| Formula | Symmetry | Functional | Remark | Result |
|---|---|---|---|---|
| Hf3LiAl2 | P4/mmm | r²SCAN | - | density 8.697 g/cm³; mean distance to the nearest neighbour 2.935 Å; lattice constant a 2.994 Å; lattice constant c 12.70 Å; mean distance from the Hf site to its first shell of neighbours 3.058 Å |
| Cr3MnIn2 | P4mm | r²SCAN | doubtful | density 7.205 g/cm³; mean distance to the nearest neighbour 2.717 Å; lattice constant a 3.230 Å; lattice constant c 9.732 Å; mean distance from the In site to its 14 nearest neighbours 3.018 Å |
| Ga8Sb7As | F-43m | r²SCAN | - | density 5.491 g/cm³; mean distance to the nearest neighbour 2.601 Å; lattice constant a 12.16 Å; mean distance from As to its 4 nearest neighbours 2.534 Å; mean distance from Sb to its 4 nearest neighbours 2.647 Å |
| PtTiGeSi | Pmn21 | r²SCAN | - | density 8.900 g/cm³; mean distance to the nearest neighbour 2.526 Å; lattice constant a 3.630 Å; lattice constant b 5.607 Å; lattice constant c 6.301 Å; mean distance from the Ti site to its 10 nearest neighbours 2.744 Å |